Calculated properties

Compound & System & Method & Remark & Result \\
\hline
a-SiO2 terminated by OH at an areal density of 4.1 nm⁻² & band of the bend of CH bonded to two C and Hf (the 5th highest in wavenumber of 6 such; 2 modes per cell) at the reacting site before the step O-H* + (O)2Hf(C5H5)(NMe2)* → (O)3Hf(C5H5)* + HNMe2 (earlier: HfCp(NMe2)3 binds at O-H and loses NMe2 as HNMe2, then the grafted group loses NMe2 as HNMe2 to another O-H), 1.5 nm² cell & DFT-PBEsol & not checked against measurements; one small patch, and a learned potential made the glass; rough, from few k-points & integrated IR absorption intensity per cell, summed over both in-plane polarisations 580 km/mol \\
amorphous InGaZnO4 with 6.9 OH per nm² & band of the Ga-O stretch of OH bonded to Ga (the higher in wavenumber of 2 such; one mode per cell) at the reacting site before the step O-H* + O-AlCl2* → (O)2AlCl* + HCl (earlier: AlCl3 monomer binds at O-H and loses Cl as HCl), 1.2 nm² cell & rev-vdW-DF2 & not checked against measurements; one small patch, and a learned potential made the glass; other bonds also changed, which the equation doesn't show & IR intensity per cell with the field normal to the surface 11 km/mol \\